DFT results

LAK on r²SCAN geometries gives a Zn atom (neighbours O at 1.86, 1.97, 2.01 and 2.06 Å; H at 1.85 Å; nearest metal Zn at 2.81 Å; 1.85 Å from the defect) at interstitial H (charge 0; as H on metal; nearest metals Zn at 1.9 Å, In at 2.7 Å, Ga at 2.9 Å, Ga at 3.2 Å and In at 3.2 Å) in non-crystalline InGaZnO4 (remark: a learned potential made the glass; the structure isn't a minimum in HSE06; this form is never the stable one in HSE06) a s-orbital spin population in the atom's PAW sphere of -0.016 electrons, a np↑ − np↓ within the atomic PAW sphere of -0.003 electrons and a nd↑ − nd↓ in the atom's PAW sphere of 0.070 electrons.